rhombohedral BaSiF6(11-20)/rhombohedral Al2O3(0001) junction
functional: r2SCAN+rVV10 with HSE06 band edges
VBO (film − the substrate): -1.78 eV
CBO (film − the substrate): 0.342 eV

tetragonal BaZrN2(001)/cubic Ge(100) junction
functional: r2SCAN+rVV10 with HSE06 band edges
VBO (film − the substrate): -2.18 eV
CBO (film − the substrate): -0.868 eV